Computed values

Q: What does PBEsol ΔSCF on r²SCAN+rVV10 geometries give for an F atom (bonded to 2 Mo of the surface; F-surface Mo 2.09 to 2.12 Å; one of 2 alike) of reacted NF3 (split into N (on Mo) and 3 × F (on Mo)) on Mo(110) slab with a p(2×1) array of O adatoms in threefold-coordinated hollows (½ monolayer) (adsorbate coverage of 0.89 per nm²) (remark: not checked against measurements; other products may be lower)?
A: The F 1s binding energy shift relative to F bonded to N in gas-phase NF3 (work function of the adsorbate-free surface added) is -5.69 eV.

Task: estimate the r²SCAN+rVV10 result for the reaction [C2H2N3]H* + Hf(NMe2)4 → [C2H2N3]Hf(NMe2)3* + HNMe2 (Hf(NMe2)4 = tetrakis(dimethylamido)hafnium) at a full inhibitor layer of 1,2,4-triazole (bound by triazole → C2H3N3*; 3.8 per nm²) on Ru (0001), bare (1.57 nm² surface unit cell).
Answer: shorter of the two reacting H-N distances at the TS 1.29 Å, longer reacting H-N distance at the transition state 1.32 Å, shorter of the two reacting Hf-N distances at the TS 2.27 Å and longer reacting Hf-N distance at the transition state 3.41 Å

Task: estimate the r²SCAN on HSE06 geometries result for a C–O defect pair (C_Si–O_i) in beta-Si3N4 (P6_3/m) (charge -1, spin 1/2, about C1 symmetry, nucleus: Si with 4 N at 1.71 to 1.74 Å, 1.71 Å from the atom with the most spin) (remark: this charge is never the stable one).
Answer: net spin within the atom's Voronoi cell 0.010 electrons

Task: estimate the ωB97M-V/SMD//B3LYP-D4 result for Si-N bond breaking by aqueous N(CH3)4⁺/OH⁻ etchant in the Si nitride model cluster SiF3-N(SiH3)2 (explicit solvation by 3 extra waters, 1 molar etchant in preassociated form, associative channel) (remark: this method missed its lab check).
Answer: ΔE_el(separated reactants → reactant complex) -25.1 kJ mol⁻¹, electronic energy of the adduct intermediate relative to the separated reactants -167.2 kJ mol⁻¹, E_elec of transition state TS2 (Si–N cleavage with 2-fold H transfer) relative to the sum of the isolated reactant energies -72.5 kJ mol⁻¹ and electronic energy of the post-reactive complex measured from the reactants at infinite separation -185.3 kJ mol⁻¹

Q: What does LAK on r²SCAN geometries give for a Zn atom (bonded to 4 O; to 5 O without the defect; 1.60 Å from the defect) at an O vacancy (charge 0; the missing O was bonded to 1 Ga and 2 Zn; nearest metals Ga at 1.5 Å, Zn at 1.6 Å, Zn at 1.7 Å, Zn at 3.2 Å and Ga at 3.3 Å) in non-crystalline In–Ga–Zn oxide with [In]:[Ga]:[Zn] = 1:1:2 (remark: such values missed their lab check; a learned potential made the glass)?
A: The ⁶⁷Zn quadrupole coupling constant (C_Q) is 21.9 MHz.

Q: What does transition-state theory on optB88-vdW//r²SCAN+rVV10 give for the reaction O-H* + AlEt3 → O-AlEt2* + C2H6 (AlEt3 = triethylaluminium) on OH-terminated amorphous SiO2 (4.1 OH nm⁻²) (1.45 nm² supercell, gas pressure 10 Pa) (remark: r2SCAN+rVV10 missed its lab check on sticking probabilities; one patch of a glass that a learned potential made; the slab has a lower form)?
A: The common logarithm of the net per-site reaction rate in s⁻¹ at 150 °C, competition from other reactions ignored is 4.4, the common logarithm of the net per-site reaction rate in s⁻¹ at 250 °C, competition from other reactions ignored is 4.3, the common logarithm of the net per-site reaction rate in s⁻¹ at 350 °C, competition from other reactions ignored is 4.3 and the common logarithm of the net per-site reaction rate in s⁻¹ at 450 °C, competition from other reactions ignored is 4.2.

Task: estimate the rev-vdW-DF2//r²SCAN+rVV10 result for the etch step *AlCl + *Cl → AlCl2(g) (the Al is an adatom, and takes Cl from the terrace) on NiAl(110) with 1.1 chlorine atoms per square nanometre on the terrace (surface unit cell of 0.92 nm²) (remark: not checked against measurements; a higher saddle may lie on the way).
Answer: activation barrier 0.06 eV and activation energy of the reverse reaction, measured from the adsorbed products 0.49 eV

Q: What does B2GP-PLYP-D3(BJ)//ωB97X-D3(BJ) give for the reaction SiF3(OH)(g) → SiF3(g) + OH(g) (remark: not checked against measurements)?
A: The BDE(0 K) is 5.88 eV.

Q: What does DFT (r2SCAN) give for an O atom (neighbours In at 2.19 Å (which has 4 O), In at 2.21 Å (5 O), In at 2.26 Å (6 O), In at 2.35 Å (4 O); 2.92 Å from the defect) at an O vacancy (charge +1; the missing O was bonded to 1 In, 1 Ga and 1 Zn; nearest metals In at 1.5 Å, Zn at 2.1 Å, Zn at 2.8 Å, Ga at 3.2 Å and Ga at 3.4 Å) in amorphous In-Ga-Zn oxide (In:Ga:Zn = 4:2:3) (remark: a learned potential made the glass; this form is never the stable one in HSE06)?
A: The local s spin magnetization inside the PAW sphere is 0.008 electrons and the p component of the local spin magnetization in the PAW sphere is 0.053 electrons.

Task: estimate the r²SCAN+rVV10 result for the band of the Si-H stretch of SiH bonded to three Si (one mode per cell) at the reacting site after the step SiH4(g) → SiH3* + H* (at two neighbouring top atoms (bare Si and bare Si)) on H/Si(111) (H-capped everywhere but the reacting site) (1.2 nm² supercell) (remark: the product may have lower forms).
Answer: avg. bond length (stretching bonds) 1.495 Å and longitudinal interatomic force constant (Cartesian IFC) of the bond 15.8 eV/Å²

Task: estimate the one-shot HSE06 on r²SCAN+rVV10 orbitals and geometries result for a free-standing (001) film of 5 cation layers cut from α-PbO2-type (Pbcn) TiO2 (indexed on a 4.5 × 5.5 × 4.9 Å cell, bare) (remark: not checked against measurements; these methods wrongly put other TiO2 phases below rutile).
Answer: total energy minus that of the bulk rutile (P42/mnm) phase 365.1 meV per cation and relative energy of the corresponding bulk phase (bulk rutile, P42/mnm, taken as zero) -8.7 meV per cation

Task: estimate the RPBE//rev-vdW-DF2 result for hydrogenation of the surface acac ligand to Hacac* by HCOOH*, leaving HCOO*, on Rh(211) (Hacac: acetylacetone (enol), acac: acetylacetonate) (remark: not checked against measurements).
Answer: energy of reaction with all species adsorbed separately -0.53 eV

Task: estimate the r²SCAN molecular dynamics result for one impact of a neutral 8 eV He atom on clean (100)-oriented tungsten surface (incident along the normal, on a line that passes 0.53 Å from W at the top and 1.73 Å from W 1.5 Å below the top, slab at 0 K) (remark: not checked against measurements; one trajectory, not a mean).
Answer: number of unhealed bond breaks in the slab 0.00

Q: What does transition-state theory on r²SCAN+rVV10 give for the reaction HfCl4 → HfCl3* + Cl* at a full inhibitor layer of (dimethylamino)trimethylsilane (bound by SiMe3(NMe2) → SiC5H14N* + ½ H2; 2.0 per nm²) on bare Cu(100) (1.01 nm² cell, gas at 10 Pa) (remark: not checked against measurements; from a constrained structure, not a true saddle; the inhibitors move aside, over an unknown barrier; the product can fall back, so it assumes a further step that takes 1 s; the top may be a constrained point on the way into the layer; with estimated vibrations)?
A: The common logarithm of the net per-site reaction rate in s⁻¹ at 150 °C, competition from other reactions ignored is -0.3, the common logarithm of the net per-site reaction rate in s⁻¹ at 250 °C, competition from other reactions ignored is -2.5 and the common logarithm of the net per-site reaction rate in s⁻¹ at 350 °C, competition from other reactions ignored is -4.0.

Task: estimate the r²SCAN+rVV10 result for an inhibitor layer of 3-hexyne (bound by hexyne + H* → C6H11*) on amorphous MoO3 with 4.1 OH per nm² (a model of molybdenum's native oxide) (1.46 nm² cell) (remark: this method missed its lab check on layers' densities and losses; one patch of a glass that a learned potential made).
Answer: full-layer coverage, until sites run out or further molecules gain over 0.6 eV less than the first 2.7 molecules per nm²

Q: What does r²SCAN+rVV10 give for 2-dimethylaminoethanol adsorbed on hydroxylated α-Al2O3(0001), with 15.3 bridging OH per nm² (molecularly adsorbed at 0.73 per nm²)?
A: The minimum H···O distance of the O–H···O hydrogen bonds donated by the adsorbate is 1.61 Å and the largest change in O–H bond distance upon adsorption is 0.029 Å.

Task: estimate the transition-state theory on r²SCAN+rVV10 result for PH3 adsorbed on OH-terminated amorphous HfO2 (6.7 OH nm⁻²) (1.19 nm² surface unit cell) (remark: not checked against measurements; one patch of a glass that a learned potential made).
Answer: Arrhenius E_a for molecular desorption at 250 °C 0.47 eV, log10(A_des / s⁻¹) for molecular desorption at 250 °C 14.9, 150 °C rate constant for desorption as the intact molecule, as log10(k/s⁻¹) 9.3, 250 °C rate constant for desorption as the intact molecule, as log10(k/s⁻¹) 10.4, 350 °C rate constant for desorption as the intact molecule, as log10(k/s⁻¹) 11.1 and 450 °C rate constant for desorption as the intact molecule, as log10(k/s⁻¹) 11.6

Task: estimate the CCSD(T)//ωB97X-D3(BJ) result for the gas-phase dissociative ionization e⁻ + BrF → Br⁺ + F + 2 e⁻ (remark: not checked against measurements).
Answer: 0 K thermochemical limit for the reaction 14.17 eV

Task: estimate the LAK on r²SCAN geometries result for a Ga atom (bonded to 4 O at 1.80 to 1.94 Å) in a-InGaZnO4 (low density, 5.24 g/cc) (pristine, quenched model 1) (remark: such values missed their lab check; a learned potential made the glass).
Answer: ⁷¹Ga QCC (C_Q) 18.8 MHz

Q: What does ωB97M-V/SMD//B3LYP-D4 with 12 explicit outer waters give for the aqueous species C4H7NO4 (singlet, closed by a hydrogen bond from an acidic OH to another of its oxygens, protonated at amine N and carboxyl O; ligand, in any protonation state: L-aspartate)?
A: The mean sum of IAO partial charges on the outer water molecules is -0.05 e.

Task: estimate the binary-encounter-Bethe (BEB) theory on Hartree-Fock orbitals with an ωB97M-V threshold result for gaseous Mo(CO)(PF3) (name: carbonyl(trifluorophosphine)molybdenum) (remark: not checked against measurements; Hartree-Fock's electronic state may differ from DFT's; a ground state's spin is unsure).
Answer: ⟨σ_ion v⟩ for Maxwellian electrons at kT_e = 2 eV 7.7e-16 m³/s, ⟨σ_ion v⟩ for Maxwellian electrons at kT_e = 3 eV 4.3e-15 m³/s, ⟨σ_ion v⟩ for Maxwellian electrons at kT_e = 5 eV 2.1e-14 m³/s and ⟨σ_ion v⟩ for Maxwellian electrons at kT_e = 10 eV 9.4e-14 m³/s

Task: estimate the RPBE//rev-vdW-DF2 result for the reaction TiNI3* + H* → TiNI2* + HI* on the N/Ti-terminated TiN(100) surface.
Answer: activation barrier from reactants adsorbed at infinite separation 1.52 eV

Q: What does hybrid DFT (HSE06) give for an O vacancy in amorphous In2O3 (mean over samples, Fermi level at the conduction band minimum, against ½O2) (remark: a learned potential made the glass; not checked against measurements)?
A: The formation energy of the energetically most favourable site, charge +2 is 1.02 eV and the formation energy of the energetically most favourable site, charge 0 is 2.26 eV.

Q: What does scalar-relativistic r²SCAN give for the Ca–Ni pair (neutral atoms, isolated) (in the lowest electronic state located)?
A: The energy of the highest occupied orbital at an internuclear distance of 1.8 Å is -3.82 eV and the energy of the highest occupied orbital at an internuclear distance of 2 Å is -3.21 eV.

Task: estimate the HSE06 on r²SCAN geometries result for a Zn atom (neighbours O at 1.91, 1.99, 2.19, 2.22 and 2.39 Å; H at 2.02 Å; nearest metal Ga at 2.83 Å; 2.02 Å from the defect) at interstitial H (charge 0; as H on metal; nearest metals Zn at 1.7 Å, Zn at 2.0 Å, Zn at 3.0 Å, Zn at 3.2 Å and In at 3.3 Å) in non-crystalline In–Ga–Zn oxide with [In]:[Ga]:[Zn] = 1:1:4 (remark: a learned potential made the glass; the structure isn't a minimum in HSE06; this form is never the stable one in HSE06).
Answer: local s spin magnetization inside the PAW sphere -0.007 electrons, p component of the local spin magnetization in the PAW sphere 0.001 electrons and local d spin magnetization in the PAW sphere 0.027 electrons

Q: What does rev-vdW-DF2 give for the reaction CH3NCH2* → CH3N* + CH2* on Si-terminated CoSi2(111)?
A: The d_TS(C-N), breaking bond is 2.10 Å, the rigid-slab imaginary frequency at the first-order saddle point, given as a positive number is 270 1/cm, the q_Bader(ads) at the TS is -1.56 e and the ΔZPE‡ (forward) is -0.10 eV.

Q: What does DD-RSH-CAM give for a substitutional Ag impurity at the Zr site in m-ZrO2?
A: The ZPL energy for hole capture by the -3 charge state is 3.27 eV, the d_FC (hole capture, initial charge state -3) is 1.20 eV, the mean phonon energy E_ph for capture of a hole by the -3 charge state is 59 meV, the lower bound on the Huang–Rhys factor S for hole capture in charge state -3 is 20.3, the crossing-point barrier for nonradiative multiphonon hole capture by the center in charge state -3 is 0.89 eV and the peak emission energy E_em for hole capture at charge -3 (if radiative) is 2.07 eV.

Q: What does DFT (r2SCAN) give for an H atom (neighbours In at 1.82 Å (which has 4 O), In at 1.94 Å (4 O); nearest O at 2.58 and 2.58 Å) at an O vacancy holding one H (charge +1; as H on metal; the missing O was bonded to 3 In and 1 Ga; nearest metals In at 2.0 Å, In at 2.2 Å, In at 2.3 Å, Ga at 2.8 Å and Zn at 3.2 Å) in non-crystalline In–Ga–Zn oxide with [In]:[Ga]:[Zn] = 3:1:2 (remark: such values missed their lab check, which had only other elements; a learned potential made the glass)?
A: The C_Q (e²qQ/h) of ²H is 0.051 MHz and the EFG asymmetry parameter η is 0.58.

Q: What does DFT (r2SCAN) give for an O atom (neighbours Zn at 2.01 Å (which has 4 O), In at 2.11 Å (5 O), In at 2.20 Å (5 O), In at 2.32 Å (4 O); 3.29 Å from the defect) at an O vacancy (charge 0; the missing O was bonded to 3 In; nearest metals In at 1.4 Å, In at 2.1 Å, In at 2.4 Å, In at 3.3 Å and In at 3.3 Å) in amorphous indium zinc oxide with an atomic In:Zn ratio of 2:1 (remark: not checked against measurements; a learned potential made the glass; with the core hole its sign may differ)?
A: The initial-state oxygen 1s core-electron binding energy minus its mean value in the film without defects is 0.57 eV and the initial-state contribution to the O 1s binding energy shift, referenced to the same atom with no defect present is -0.15 eV.

Q: What does DFT (r2SCAN) give for O vacancy near the amorphous Al2O3/amorphous SiO2 interface (6.1 Å into the amorphous SiO2 from interface 1, total charge 0, reaction: among the atoms of Si-Si + H2, a step that breaks H-H and forms Si-H and Si-H) (remark: one path at one site in one model; may include a change elsewhere in the stack; not checked against measurements)?
A: The reaction energy, ΔE is -2.95 eV.

Q: What does CCSD(T)//ωB97X-D3(BJ) give for the gas-phase dissociation InMe(CF3) → InMe + CF3 (remark: not checked against measurements)?
A: The BDE(0 K) is 1.14 eV.

Task: estimate the hybrid DFT (HSE06) result for a near-interface Si vacancy at SiO2 on Si(001) (model 3) (d = 0.6 Å into Si from interface 2, site coordinated by 2 O and 2 Si atoms) (remark: one site in one model).
Answer: net magnetic moment (spin only) in charge state 0 0.00 μB and shortest distance between neighboring atoms across the vacancy, O-Si, charge state 0 1.63 Å